First-principles data

r2SCAN predicts that antiperovskite AuCa<sub>3</sub>N has a magnetization M of 0.00 μ_B/atom.

r2SCAN gives SnF<sub>3</sub> [R-3, #148] a magnetization M of 0.00 μ_B/atom.